Simulation summary

formula; case; functional; remark; result
amorphous Ga-Zn-O with Ga:Zn = 1:1; "Zn atom (bonded to 4 O; 2.87 Å from the defect) at an O vacancy holding one H (charge -1; as H on metal; the missing O was bonded to 2 Ga and 1 Zn; nearest metals Ga at 1.9 Å, Zn at 2.1 Å, Ga at 2.6 Å, Zn at 3.0 Å and Zn at 3.1 Å)"; HSE06 on r2SCAN geometries; "such values missed their lab check; a learned potential made the glass; metals trap two of the electrons"; ⁶⁷Zn NMR quadrupolar coupling parameter C_Q -18.5 MHz
amorphous In-Ga-Zn-O (In:Ga:Zn = 2:1:3); Zn atom (bonded to 4 O at 1.94 to 2.08 Å), quenched structure 3, no defects; LAK on r2SCAN geometries; "such values missed their lab check; a learned potential made the glass"; ⁶⁷Zn NMR quadrupolar coupling parameter C_Q 19.5 MHz
amorphous Ga-Zn-O with Ga:Zn = 1:5; "Zn atom (bonded to 3 O and 1 H; to 4 O without the defect; 1.76 Å from the defect) at an O vacancy holding one H (charge +1; as H on metal; the missing O was bonded to 1 Ga and 3 Zn; nearest metals Ga at 1.8 Å, Zn at 2.1 Å, Zn at 2.6 Å, Zn at 2.8 Å and Ga at 3.2 Å)"; LAK on r2SCAN geometries; "such values missed their lab check; a learned potential made the glass"; ⁶⁷Zn NMR quadrupolar coupling parameter C_Q 24.3 MHz
amorphous In-Ga-Zn-O (In:Ga:Zn = 1:3:6); Zn atom (bonded to 4 O at 1.94 to 2.05 Å) (the higher in coupling of 2 such), quenched structure 7, no defects; r2SCAN with semicore states; "such values missed their lab check; a learned potential made the glass"; ⁶⁷Zn NMR quadrupolar coupling parameter C_Q 11.4 MHz
amorphous In-Zn oxide (In:Zn = 1:2); "Zn atom (bonded to 4 O; 3.40 Å from the defect) at an O vacancy holding one H (charge -1; as H on metal; the missing O was bonded to 3 Zn; nearest metals Zn at 1.7 Å, Zn at 1.7 Å, Zn at 2.8 Å, Zn at 3.1 Å and In at 3.1 Å)"; HSE06 on r2SCAN geometries; "such values missed their lab check; a learned potential made the glass; it may ionize in a larger cell; metals trap two of the electrons, and in HSE06 such forms are almost never as stable as charge +1; includes a lasting rearrangement of the glass; the sign means little, as η is near 1"; ⁶⁷Zn NMR quadrupolar coupling parameter C_Q -14.5 MHz
amorphous In-Zn-O with In:Zn = 1:5; "Zn atom (bonded to 4 O; 3.15 Å from the defect) at interstitial H (charge -1; as H on metal; nearest metals Zn at 1.6 Å, In at 1.9 Å, Zn at 2.2 Å, Zn at 3.1 Å and In at 3.2 Å)"; LAK on r2SCAN geometries; "such values missed their lab check; a learned potential made the glass; usually not the lowest form at this charge; includes a lasting rearrangement of the glass"; ⁶⁷Zn NMR quadrupolar coupling parameter C_Q -11.9 MHz
amorphous In-Ga-Zn oxide (In:Ga:Zn = 2:2:1); "Zn atom (neighbours O at 1.85, 1.93, 2.03 and 2.15 Å; nearest metal Ga at 2.71 Å; 2.89 Å from the defect) at interstitial H (charge +1; as a hydroxyl; nearest metals In at 2.7 Å, Zn at 2.9 Å, In at 3.0 Å, Zn at 3.0 Å and In at 3.0 Å)"; HSE06 on r2SCAN geometries; "such values missed their lab check; a learned potential made the glass; includes a lasting rearrangement of the glass"; "⁶⁷Zn NMR quadrupolar coupling parameter C_Q -34.9 MHz; electric field gradient asymmetry parameter 0.54"
amorphous Ga-Zn-O with Ga:Zn = 1:2; "Zn atom (bonded to 5 O; 3.80 Å from the defect) at interstitial H (charge -1; as H on metal; nearest metals Zn at 1.6 Å, Zn at 2.0 Å, Zn at 2.4 Å, Ga at 2.5 Å and Ga at 2.9 Å)"; r2SCAN; "such values missed their lab check; a learned potential made the glass; usually not the lowest form at this charge; includes a lasting rearrangement of the glass"; "⁶⁷Zn NMR quadrupolar coupling parameter C_Q -9.1 MHz; electric field gradient asymmetry parameter 0.33"
amorphous In-Zn oxide (In:Zn = 1:1); "Zn atom (bonded to 4 O; to 3 O without the defect; 3.52 Å from the defect) at interstitial H (charge -1; as a hydroxyl; nearest metals Zn at 2.4 Å, Zn at 2.5 Å, Zn at 2.6 Å, Zn at 2.8 Å and In at 3.3 Å)"; HSE06 on r2SCAN geometries; "such values missed their lab check; a learned potential made the glass; it may ionize in a larger cell; metals trap two of the electrons, and in HSE06 such forms are almost never as stable as charge +1"; ⁶⁷Zn NMR quadrupolar coupling parameter C_Q 35.6 MHz
amorphous In-Ga-Zn oxide (In:Ga:Zn = 10:1:1); "Zn atom (bonded to 4 O; 3.67 Å from the defect) at an O vacancy holding one H (charge +1; as H on metal; the missing O was bonded to 2 In and 1 Ga; nearest metals Ga at 2.0 Å, In at 2.3 Å, In at 2.7 Å, Zn at 3.7 Å and Ga at 3.8 Å)"; HSE06 on r2SCAN geometries; "such values missed their lab check; a learned potential made the glass"; ⁶⁷Zn NMR quadrupolar coupling parameter C_Q -26.9 MHz
amorphous Ga-Zn-O with Ga:Zn = 2:1; "Zn atom (bonded to 4 O; 2.14 Å from the defect) at an O vacancy (charge 0; the missing O was bonded to 2 Ga and 1 Zn; nearest metals Ga at 1.4 Å, Ga at 1.7 Å, Zn at 2.1 Å, Ga at 3.5 Å and Ga at 3.8 Å)"; LAK on r2SCAN geometries; "such values missed their lab check; a learned potential made the glass"; ⁶⁷Zn NMR quadrupolar coupling parameter C_Q 34.2 MHz
amorphous In-Zn-O with In:Zn = 1:3; Zn atom (bonded to 4 O at 1.88 to 1.96 Å), quenched structure 6, no defects; r2SCAN with semicore states; "such values missed their lab check; a learned potential made the glass; the sign means little, as η is near 1"; ⁶⁷Zn NMR quadrupolar coupling parameter C_Q -14.6 MHz
amorphous In-Ga-Zn-O (In:Ga:Zn = 5:1:6); "Zn atom (bonded to 4 O; 3.89 Å from the defect) at an O vacancy (charge +2; the missing O was bonded to 4 Zn; nearest metals Zn at 2.5 Å, Zn at 2.6 Å, Zn at 2.6 Å, Zn at 2.9 Å and Zn at 3.0 Å)"; HSE06 on r2SCAN geometries; "such values missed their lab check; a learned potential made the glass"; ⁶⁷Zn NMR quadrupolar coupling parameter C_Q 25.0 MHz
amorphous In-Ga-Zn-O (In:Ga:Zn = 1:1:2); "Zn atom (bonded to 4 O; 2.84 Å from the defect) at an O vacancy with one H 3.4 Å away (charge -1; as H on metal; the missing O was bonded to 1 Ga and 3 Zn; the metals nearest to the vacant site are Zn at 1.5 Å, Ga at 1.6 Å, Zn at 2.8 Å, Zn at 3.3 Å and Zn at 3.4 Å)"; HSE06 on r2SCAN geometries; "such values missed their lab check; a learned potential made the glass; metals trap two of the electrons, and in HSE06 such forms are almost never as stable as charge +1"; ⁶⁷Zn NMR quadrupolar coupling parameter C_Q 18.8 MHz
amorphous In-Ga-Zn-O (In:Ga:Zn = 2:3:1); Zn atom (bonded to 4 O at 1.95 to 1.99 Å), quenched structure 5, no defects; LAK on r2SCAN geometries; "such values missed their lab check; a learned potential made the glass"; ⁶⁷Zn NMR quadrupolar coupling parameter C_Q 20.6 MHz
amorphous In-Zn-O with In:Zn = 2:1; "Zn atom (bonded to 5 O; 3.10 Å from the defect) at an O vacancy with one H 2.7 Å away (charge -1; as H on metal; the missing O was bonded to 3 In and 1 Zn; the metals nearest to the vacant site are In at 1.5 Å, In at 2.1 Å, Zn at 2.2 Å, In at 2.4 Å and In at 3.7 Å)"; LAK on r2SCAN geometries; "such values missed their lab check; a learned potential made the glass; it may ionize in a larger cell; metals trap two of the electrons, and in HSE06 such forms are almost never as stable as charge +1"; ⁶⁷Zn NMR quadrupolar coupling parameter C_Q -23.5 MHz
amorphous In-Ga-Zn-O (In:Ga:Zn = 2:1:2); Zn atom (bonded to 5 O at 1.90 to 2.23 Å), quenched structure 6, no defects; LAK on r2SCAN geometries; "such values missed their lab check; a learned potential made the glass"; ⁶⁷Zn NMR quadrupolar coupling parameter C_Q 26.4 MHz
a-InGaZnO₄ at a low density of 5.24 g/cm³; "Zn atom (bonded to 4 O; 3.55 Å from the defect) at an O vacancy with one H 2.6 Å away (charge -1; as H on metal; the missing O was bonded to 2 In and 2 Zn; the metals nearest to the vacant site are In at 1.6 Å, In at 2.0 Å, Zn at 2.2 Å, Zn at 2.3 Å and Ga at 3.4 Å)"; HSE06 on r2SCAN geometries; "such values missed their lab check; a learned potential made the glass; metals trap two of the electrons, and in HSE06 such forms are almost never as stable as charge +1"; ⁶⁷Zn NMR quadrupolar coupling parameter C_Q -39.5 MHz
amorphous In-Ga-Zn-O (In:Ga:Zn = 1:2:1); "Zn atom (bonded to 4 O; 2.97 Å from the defect) at an O vacancy holding one H (charge -1; as H on metal; the missing O was bonded to 1 In and 2 Ga; nearest metals Ga at 1.9 Å, Ga at 1.9 Å, Zn at 3.0 Å, Ga at 3.1 Å and Ga at 3.2 Å)"; LAK on r2SCAN geometries; "such values missed their lab check; a learned potential made the glass; it may ionize in a larger cell; metals trap two of the electrons, and in HSE06 such forms are almost never as stable as charge +1; includes a lasting rearrangement of the glass"; ⁶⁷Zn NMR quadrupolar coupling parameter C_Q -27.7 MHz
amorphous In-Ga-Zn-O (In:Ga:Zn = 1:3:2); Zn atom (bonded to 4 O at 1.92 to 2.12 Å), quenched structure 6, no defects; LAK on r2SCAN geometries; "such values missed their lab check; a learned potential made the glass"; ⁶⁷Zn NMR quadrupolar coupling parameter C_Q 31.6 MHz
amorphous In-Ga-Zn-O (In:Ga:Zn = 5:1:3); "Zn atom (bonded to 4 O; 3.53 Å from the defect) at an O vacancy holding one H (charge -1; as H on metal; the missing O was bonded to 2 In and 2 Zn; nearest metals In at 1.6 Å, In at 2.0 Å, Zn at 2.1 Å, Zn at 3.2 Å and Zn at 3.5 Å)"; LAK on r2SCAN geometries; "such values missed their lab check; a learned potential made the glass; metals trap two of the electrons, and in HSE06 such forms are almost never as stable as charge +1"; ⁶⁷Zn NMR quadrupolar coupling parameter C_Q 28.8 MHz
amorphous In-Ga-Zn-O (In:Ga:Zn = 1:1:4); "Zn atom (with a share of the trapped electrons; neighbours O at 2.03, 2.03 and 2.10 Å; nearest metal Ga at 2.49 Å; 1.74 Å from the defect) at an O vacancy holding one H (charge -1; as H on metal; the missing O was bonded to 1 Ga and 2 Zn; nearest metals Ga at 1.6 Å, Zn at 1.7 Å, Zn at 2.3 Å, Zn at 3.1 Å and Zn at 3.2 Å)"; HSE06 on r2SCAN geometries; "such values missed their lab check; a learned potential made the glass; metals trap two of the electrons, and in HSE06 such forms are almost never as stable as charge +1; the sign means little, as η is near 1"; "⁶⁷Zn NMR quadrupolar coupling parameter C_Q -17.7 MHz; electric field gradient asymmetry parameter 0.94"
amorphous In-Zn oxide (In:Zn = 5:1); "Zn atom (bonded to 5 O; 3.21 Å from the defect) at an O vacancy holding two H (charge 0; as two H on metals; the missing O was bonded to 2 In and 1 Zn; nearest metals Zn at 1.9 Å, In at 2.2 Å, In at 2.4 Å, Zn at 3.2 Å and In at 3.4 Å)"; LAK on r2SCAN geometries; "such values missed their lab check; a learned potential made the glass; the structure isn't a minimum in HSE06"; ⁶⁷Zn NMR quadrupolar coupling parameter C_Q -11.5 MHz
amorphous In-Ga-Zn-O (In:Ga:Zn = 3:1:1); "Zn atom (bonded to 4 O; 2.79 Å from the defect) at an O vacancy holding one H (charge -1; as H on metal; the missing O was bonded to 3 In and 1 Ga; nearest metals Ga at 1.6 Å, In at 1.8 Å, In at 2.3 Å, In at 2.7 Å and In at 3.4 Å)"; LAK on r2SCAN geometries; "such values missed their lab check; a learned potential made the glass; metals trap two of the electrons, and in HSE06 such forms are almost never as stable as charge +1"; ⁶⁷Zn NMR quadrupolar coupling parameter C_Q -30.0 MHz